Calculated properties

tetragonal Nb3Ni4 in I4/mmm, -1.5% biaxial strain in the (110) plane
functional: GGA-PBEsol
density of electronic states g(E) within roughly 0.2 eV on either side of the Fermi level: 0.697 states/eV per atom
strain energy E_s: 8.080 meV atom⁻¹
mean in-plane stress σ_∥ (positive = tensile): -5.966 GPa

HfTi2Pt in Ama2
functional: DFT-LDA
remark: doubtful: it includes the strain energy of another functional's geometry
ΔE_f: -0.6 eV atom⁻¹